When lanthanum incorporated on the yttrium sublattice (La_Y) in YMn₂PN in Cmcm (1 out of 6) is calculated with r2SCAN meta-GGA (remark: doubtful: it relaxed to a cell whose proportions differ from the given one's by over 8%), the substitution energy is 0.4 eV.

When lead incorporated on the indium sublattice (Pb_In) (site 2 of 2) in InGa₂N₂As in P3m1 (1 out of 8) is calculated with DFT-LDA (remark: doubtful: it includes the strain energy of another functional's geometry), the substitution energy is 1.7 eV.

We ran PET-OMat-S+D3(BJ) (machine-learned potential) on antimony incorporated on the tellurium sublattice (Sb_Te) (4-fold site) in K₆InTe₄Cl in P6₃mc (1 out of 8) and found that its substitution energy is 2.1 eV.

When antimony incorporated on the tin sublattice (Sb_Sn) in ScFe₂SnO₆ in R3 (1 out of 4) is calculated with r2SCAN+rVV10 (remark: doubtful: it includes the strain energy of another functional's geometry), the substitution energy is 1.4 eV.

We ran DFT (PBEsol) on hafnium incorporated on the scandium sublattice (Hf_Sc) in Sc₃RuAl₃Sn₂ in P6̄2m (1 out of 9) and found that its substitution energy is 0.5 eV.

We ran r2SCAN meta-GGA on germanium incorporated on the carbon sublattice (Ge_C) (next to 3 Cr and 3 Ti) in TiCr₃C₂Si₂ in P3m1 (1 out of 8) (remark: doubtful: it includes the strain energy of another functional's geometry) and found that its substitution energy is 4.3 eV.

When gold incorporated on the tantalum sublattice (Au_Ta) in AlB2-type TaB₂ (1 out of 24) is calculated with SOGGA (remark: doubtful: it includes the strain energy of another functional's geometry), the substitution energy is 5.3 eV.

We ran HSE06 hybrid DFT on Ni substituting for Co (3-fold site) in Rb5Co2O4 in P-1 (1 in 8) (remark: doubtful: it includes the strain energy of another functional's geometry) and found that its substitution energy is 0.5 eV.

When chromium incorporated on the cobalt sublattice (Cr_Co) in Co₃NiAs₃S₅ in R3 (1 out of 6) is calculated with DFT-LDA (remark: doubtful: it includes the strain energy of another functional's geometry), the substitution energy is 0.1 eV.

We ran r2SCAN meta-GGA on molybdenum incorporated on the iron sublattice (Mo_Fe) in FePd₃ in P6₃/mmc (1 out of 6) and found that its substitution energy is 0.4 eV.

We ran r2SCAN+rVV10 on oxygen incorporated on the nitrogen sublattice (O_N) in Hf₄InGaN₂ in P6̄m2 (1 out of 8) (remark: doubtful) and found that its substitution energy is -0.7 eV.

When sulfur incorporated on the selenium sublattice (S_Se) in La₃BiSe₂ in P3̄m1 (1 out of 8) is calculated with rVV10 (remark: doubtful: it includes the strain energy of another functional's geometry), the substitution energy is -0.5 eV.

We ran PET-OMat-S (machine-learned potential) on manganese incorporated on the niobium sublattice (Mn_Nb) in D022 NbAl₃ in I4/mmm (1 out of 9) and found that its substitution energy is 1.1 eV.

When Nb substituting for Ta in TaPt2Se6 in P-3m1 (1 in 4) is calculated with r2SCAN+D3(BJ), the substitution energy is -0.2 eV.

We ran DFT (PBEsol) on Ta substituting for Co in CoSn2 in I4/mcm (1 in 8) and found that its substitution energy is 0.7 eV.

We ran vdW-DF-cx on palladium incorporated on the nickel sublattice (Pd_Ni) (3-fold site) in Ti₄NbNi₃Ge₄ in Pm (1 out of 6) (remark: doubtful: it includes the strain energy of another functional's geometry) and found that its substitution energy is -0.2 eV.

We ran DFT (PBEsol) on scandium incorporated on the barium sublattice (Sc_Ba) in BaNiO₃ in P6₃mc (1 out of 6) and found that its substitution energy is 0.6 eV.

We ran HSE06 hybrid DFT on germanium incorporated on the silicon sublattice (Ge_Si) in CaMnRuSi₂ in I4̄m2 (1 out of 10) (remark: doubtful: it includes the strain energy of another functional's geometry) and found that its substitution energy is 0.2 eV.

We ran r2SCAN meta-GGA on arsenic incorporated on the oxygen sublattice (As_O) (site 2 of 2) in kotoite-type Mn₃B₂O₆ (1 out of 24) (remark: not the ground state; doubtful: the cell isn't fully relaxed) and found that its substitution energy is 6.0 eV.

We ran DFT (PBEsol) on Ru substituting for Sb in In4N2PSb in Amm2 (1 in 4) and found that its substitution energy is -0.3 eV.

We ran PET-OMAD-S (machine-learned potential) on carbon incorporated on the silicon sublattice (C_Si) in thortveitite (Sc₂Si₂O₇) in C2/m (1 out of 6) and found that its substitution energy is 6.0 eV.

We ran DFT (PBEsol) on tin incorporated on the aluminum sublattice (Sn_Al) (site 4 of 4) in Sc₃InAl₄N₈ in Cm (1 out of 8) and found that its substitution energy is 3.8 eV.

When palladium incorporated on the platinum sublattice (Pd_Pt) in C15 Laves phase BaPt₂ (1 out of 16) is calculated with optB86b-vdW (remark: doubtful: it includes the strain energy of another functional's geometry), the substitution energy is 0.2 eV.

When Zn substituting for Nb (site 3 of 3) in BaNb7O9 in P4/mmm (1 in 14) is calculated with rev-vdW-DF2 (remark: doubtful: it includes the strain energy of another functional's geometry), the substitution energy is 2.5 eV.

When aluminum incorporated on the indium sublattice (Al_In) in Y₂Sc₃InN₆ in P4mm (1 out of 4) is calculated with HSE06 hybrid DFT (remark: doubtful: it includes the strain energy of another functional's geometry), the substitution energy is -2.1 eV.

We ran DFT-LDA on antimony incorporated on the tellurium sublattice (Sb_Te) (site 1 of 4) in ordered Mg₀.₁₂₅Cd₀.₈₇₅Te in Fmm2 (1 out of 24) (remark: doubtful: it includes the strain energy of another functional's geometry) and found that its substitution energy is 1.5 eV.

We ran N12 on vanadium incorporated on the tantalum sublattice in TaFeAs in Pnma (1 out of 8) (remark: doubtful: it includes the strain energy of another functional's geometry) and found that its substitution energy is 0.1 eV.

We ran DFT (PBEsol) on palladium incorporated on the zinc sublattice (Pd_Zn) in B3 ZnO (1 out of 16) and found that its substitution energy is 4.4 eV.

When fluorine incorporated on the nitrogen sublattice (F_N) in δ′-NbN (1 out of 18) is calculated with HSE06 hybrid DFT, the substitution energy is 2.1 eV.

When antimony incorporated on the indium sublattice (Sb_In) in Bi2Te3-type In₂Te₃ (1 out of 14) is calculated with rVV10, the substitution energy is 0.3 eV.

We ran HSE06 hybrid DFT on Ge substituting for Al (12-fold site) in Al3C in R-3m (1 in 21) (remark: doubtful: it includes the strain energy of another functional's geometry) and found that its substitution energy is 0.0 eV.

We ran DFT (PBEsol) on aluminum incorporated on the tin sublattice (Al_Sn) (site 1 of 2) in Ba₂AuSn₃ in Fmmm (1 out of 12) and found that its substitution energy is 0.4 eV.